amorphous InGaZnO4, O atom (neighbours Ga at 1.82 Å (which has 4 O), Ga at 1.89 Å (4 O), In at 2.12 Å (6 O); 2.58 Å from the defect) at interstitial H (charge -1; as H on metal; nearest metals Ga at 1.7 Å, Zn at 1.7 Å, Zn at 2.7 Å, Ga at 3.3 Å and Ga at 3.3 Å); HSE06 on r2SCAN geometries (remark: such values missed their lab check; a learned potential made the glass; usually not the lowest form at this charge; includes a lasting rearrangement of the glass); NQCC C_Q for ¹⁷O: 5.31 MHz; EFG tensor asymmetry: 0.74
Ta(NH3)F5* → Ta(NH2)(HF)F4* on the N-terminated ε-TaN(10-11) surface; harmonic transition-state theory on optB88-vdW//rev-vdW-DF2 (remark: the same calculation in rev-vdW-DF2 missed its lab check on barriers; the barrier may be far too high, as the path may not begin at the reactant's lowest pose; only an estimate, as no saddle converged); 300 °C reverse rate constant, log10(k/s⁻¹): -0.2
reaction CH3OH* → CH3* + OH* on Mo(110) precovered with 1.1 PhMe per nm², surface cell area 1.75 nm²; harmonic transition-state theory on r2SCAN+rVV10//rev-vdW-DF2 (remark: the same calculation in rev-vdW-DF2 missed its lab check on clean surfaces' barriers; any barrier to entering the layer is left out); log10(reaction probability per collision from the gas) at 300 °C, site blocking by the layer ignored: -2.4
fluorinated monoclinic HfO2(-111), with 18.3 F per nm², F atom (bonded to C, and to Hf of the surface) of intact adsorbed CHF3, coverage 0.76 per nm²; r2SCAN+rVV10 (remark: the surface is metastable, as it has a lower form); d_F-C: 1.39 Å; r(F_ads–Hf_surf): 2.60 Å; perpendicular height above the outermost heavy atom of the adsorbate-free substrate: 0.3 Å
lateral W transport along the coincidence interface of the (111) face of Rh with the Si-terminated (111) face of 3C-SiC, 4:3 lattice match, 30° rotation, strains of 0.7% and 0.7% in SiC; GGA-PBEsol (remark: the same calculation in r2SCAN missed its lab check; an idealized interface); migration barrier of the W_Rh–V_Rh complex in the [-101] direction: 2.55 eV; migration barrier of the W_Rh–V_Rh complex in the [1-21] direction: 2.55 eV
(110) face of zinc-blende ZnS covered with one H2S per outermost zinc atom, with one in three molecules dissociated into SH and H, band of the rock of SH2 bonded to Zn (mixed with the wag of SH2 bonded to Zn; the lower in wavenumber of 2 such; one mode per cell) at the reacting site after the step S-H* + HfCl4 → S-HfCl3* + HCl, cell area 1.2 nm²; r2SCAN+rVV10 (remark: the product may have lower forms); harmonic wavenumber: 581 cm⁻¹; harmonic frequency with H replaced by D: 416 cm⁻¹
a single Rh adatom on Rh(111) with a quarter monolayer of N; GGA-PBEsol (remark: the added element's arrangement is assumed); closest N separation at the energetically most favourable adsorption site: 1.86 Å; z_ad − z_top(clean) at the lowest-energy site: 1.03 Å; Bader partial charge at the energetically preferred site: 0.52 e; absolute value of the Hirshfeld-projected spin moment on the adatom, most stable site: 0.00 Bohr magnetons
clean Pt(111) surface, surface Pt atom (bonded to 9 Pt, and to Hf of the adsorbate; 0.1 Å above the adsorbate-free surface's top heavy atom; one of 2 alike) beside the adsorbed product of the step Hf(NMe2)4 → Hf(NMe2)3* + NMe2*, areal coverage of 0.94 per square nanometer; r2SCAN+rVV10 (remark: the program warned about the relaxation's electronic state; the product may have lower forms); shortest Pt–Pt bond length: 2.74 Å; maximum Pt–Pt bond length: 2.86 Å; interatomic distance of the Pt-Hf bond (substrate to adsorbate): 2.80 Å
HfO2:(Mg,W) in the polar Pca2₁ phase, on 3.12% and 3.12% of cation sites respectively, zero stress, single Hf30MgWO64 SQS cell, homogeneous polarization switching with polar and spacer layers interchanged; r2SCAN+rVV10; transition-state volume per cation: 35.07 Å³; calculated VBM–CBM gap (at the transition state): 3.30 eV
CuCl(110), reaction Cu(N2H4)* + Cl* → Cu vacancy + CuCl(N2H4)(g) at a top Cu atom (originally bonded to 3 Cl), 1.60 nm² cell; RPBE//r2SCAN+rVV10 (remark: not checked against measurements; the whole slab distorted, so it may not be the real surface); energy required for desorption of the etch product: 0.45 eV
CCOH* dissociating to CCO* + H* on Al/Cu-terminated η2-CuAl(001) (b < c < a); rev-vdW-DF2 (remark: this method missed its lab check); E_a from the adsorbed reactant: 0.67 eV
B at the Mo(110)/TiN(001) coincidence interface, A = 0.84 nm² per solute, coincidence lattice of 12:10 surface meshes, azimuthal rotation 26.2°, TiN strained by -1.9% and -4.1%; GGA-PBEsol (remark: the same calculation in r2SCAN missed its lab check; an idealized interface, with no sites tried inside the TiN; the fracture surfaces are metastable); free-surface minus interface segregation energy per solute atom (Rice-Wang, negative = embrittling), with the solute on the TiN fracture surface: 4.34 eV